Calculated properties

- precursor complex of the gas-phase HCl + Si(O)(OSiH3)2 reaction yielding SiCl(OH)(OSiH3)2, singlet; second reactant: a molecular model of a silanone, which is an Si=O; surface modeled: silica: PBE0-D3(BJ)//ωB97X-D3(BJ) (remark: not checked against measurements) H_rel (298 K, separated reactants as zero) -45.4 kJ mol⁻¹
- ceria (CeO2) (Fm-3m, #225), Ru interstitial: DD-RSH-CAM (remark: a lower state may be missing; this method missed its lab check on levels) photoluminescence linewidth at 300 K for recombination of a valence-band hole with the defect in charge state +2 0.57 eV
- 1-dimethylamino-2-methyl-2-propanol adsorbed on α-cristobalite SiO2(101) with 4.9 single silanols per nm², molecular adsorption, coverage 0.61 nm⁻²: r²SCAN+rVV10 surface distortion energy 0.56 eV, molecular deformation energy on adsorption 0.11 eV, interaction energy between the deformed adsorbate and the deformed surface -2.00 eV, nonlocal dispersion component of E_ads -0.36 eV
- substrate-free HfO2 film 3 cation layers thick, cut parallel to the (101) plane of the non-polar Pbcn crystal, pristine surface, indexed using lattice parameters 4.9, 5.7 and 5.2 Å: r²SCAN+rVV10 (remark: not checked against measurements; the film left that phase as it relaxed, and what it became depends on the search) effective CN in cation plane 1, numbered from the surface inward and averaged over both faces 4.8, effective CN in cation plane 2, numbered from the surface inward and averaged over both faces 5.5
- bare Co(0001) surface, HfCl4 adsorbed on a full inhibitor layer of (dimethylamino)trimethylsilane (bound by SiMe3(NMe2) → SiC5H14N* + ½ H2; 2.0 per nm²), less one molecule per cell,, 1.47 nm² supercell, gas pressure 10 Pa: transition-state theory on optB88-vdW//r²SCAN+rVV10 (remark: not checked against measurements; with estimated vibrations) common logarithm of the fraction of sites occupied by the intact molecule at equilibrium at 250 °C, disregarding reactions 0.0
- tetragonal (P42/nmc) phase of HfO2 doped with Cd on 9.38% of cation sites, with 4.69% of the O sites vacant for charge compensation, 0 GPa, Hf29Cd3O61 quasirandom supercell, single configuration: r²SCAN+rVV10 (remark: the tetragonal cell is distorted, and is tetragonal only on average) V/N_cation 33.19 Å³
- splitting of chemisorbed CH2NH into adsorbed CH2N and a hydrogen adatom on Si-terminated MoSi2(112) with the tetragonal structure: harmonic transition-state theory on r²SCAN+rVV10//rev-vdW-DF2 (remark: the same calculation in rev-vdW-DF2 missed its lab check on barriers) lg(k_fwd/s⁻¹) at 200 °C -0.1, lg(k_fwd/s⁻¹) at 300 °C 2.2, lg(k_fwd/s⁻¹) at 400 °C 3.7, common logarithm of the rate constant of the back reaction in s⁻¹ per site, at 300 °C and unit coverages 0.1, log10 of the fraction of gas-phase collisions with the surface that lead to reaction at 300 °C 0.0
- ZrO2, tetragonal, S.G. P42/nmc, cation sites 12.5% Sc and 12.5% Ta, 0 GPa, Zr24Sc4Ta4O64 quasirandom supercell, single configuration: r²SCAN (remark: not checked against measurements; the tetragonal cell is distorted, and is tetragonal only on average) theoretical band-gap energy (counting any defect levels) 4.39 eV
- pristine Rh(111), O atom (bonded to C, and to Rh of the surface) of intact adsorbed HCOOH, coverage = 1.01/nm2: r²SCAN ΔSCF on r²SCAN+rVV10 geometries (remark: not checked against measurements; at best metastable, as a reacted form is lower) chemical shift of the oxygen 1s binding energy relative to oxygen bonded to carbon in HCOOH vapour, corrected by adding the work function of the adsorbate-free surface -1.46 eV, initial-state term of ΔE_B(O 1s) relative to O attached to C in HCOOH gas, after adding the work function Φ of the adsorbate-free surface 1.95 eV, final-state term of ΔBE(O 1s) vs. O bonded to C in gas-phase HCOOH, after adding the work function Φ of the adsorbate-free surface -3.41 eV
- CCO(ads) → C2(ads) + O(ads) on the Ru(10-11) surface: rev-vdW-DF2 (remark: not checked against measurements) reaction energy E_rxn, non-interacting separate adsorbates -0.18 eV
- dissociative electron attachment to gas-phase TaFCl yielding TaCl⁻ + F: B2GP-PLYP-D3(BJ)//ωB97X-D3(BJ) (remark: not checked against measurements; includes a large, rough spin-orbit shift; a ground state's spin is unsure) thermochemical onset at 0 K 5.51 eV
- perovskite SrTiO3 with 1 Hf for Ti in 4 formula units, (001) film at -3% biaxial strain, space group P4, pseudocubic axes a ≤ b, single domain at 0 K and fixed strain: r²SCAN+rVV10 with PBEsol's Born charges and ε∞ (remark: this method missed its lab check; for one orientation of the dopants; the cell is polar, so this may be a frozen ferroelectric's response; omits the quantum motion that keeps real SrTiO3 non-polar) out-of-plane differential permittivity averaged over fields from −1 to +1 MV/cm 39.4, out-of-plane induced polarization at 1 MV/cm (stiffer sense) 3.27 μC/cm2, out-of-plane W_st at 1 MV/cm (stiffer field polarity) 1.59 J/cm³
- clean (010)-oriented NiSi surface (Pnma convention, b shorter than a and c), surface Si atom (bonded to 4 Ni and Si, and to Zn of the adsorbate; 0.2 Å above the adsorbate-free surface's top heavy atom; one of 2 alike) beside reacted ZnEt2 (split into C2H5Zn (on Ni and Si) and C2H5 (on Si)), coverage = 0.44/nm2: r²SCAN ΔSCF on r²SCAN+rVV10 geometries (remark: its lab check passed, but had no case like this; the thin slab distorts; the surface is metastable, as it has a lower form; other products may be lower) Si 2p3/2 binding energy (referenced to the Fermi level, calibrated to one measured line) 98.84 eV, Si 2p3/2 CLS relative to the substrate component -0.73 eV, Si 2p3/2 BE shift from the substrate line (initial-state part only) -0.54 eV, screening component of the substrate-referenced silicon 2p3/2 binding-energy shift -0.19 eV
- 3C-SiC (F-43m) with In on 3.7% of the Si sites (1.8×10²¹ cm⁻³), periodic array of neutral dopants, at the undoped r2SCAN lattice: r²SCAN (remark: not checked against measurements) mean linear strain ε_lin if the fixed-cell constraint were released 0.633 %, fractional lattice constant change divided by dopant number density 3.53 Å³, theoretical bandgap shift caused solely by the dopants' lattice strain 0.012 eV
- Cu2O(100) with 5.6 bridging OH/nm² (model of native copper oxide), reaction RuCp2 → C10H9Ru* + H* (by C-H scission; RuCp2 = bis(cyclopentadienyl)ruthenium), 1.43 nm² supercell, gas pressure 10 Pa: transition-state theory on r²SCAN+rVV10 (remark: this method missed its lab check on sticking probabilities; a higher saddle may lie on the way) log10 of the forward prefactor in s⁻¹ at 250 °C, with the adsorbed state as the initial state 13.0, log10 of the rate constant from the adsorbed state in s⁻¹ at 250 °C -1.6
- amorphous InGaZnO4, Ga atom (bonded to 4 O; 2.52 Å from the defect) at interstitial H (charge -1; as a hydroxyl; nearest metals Ga at 2.3 Å, Ga at 2.5 Å, Zn at 2.8 Å, In at 2.9 Å and In at 3.0 Å): LAK on r²SCAN geometries (remark: such values missed their lab check; a learned potential made the glass; it may ionize in a larger cell; metals trap two of the electrons, and in HSE06 such forms are almost never as stable as charge +1; includes a lasting rearrangement of the glass) ⁷¹Ga C_Q 14.3 MHz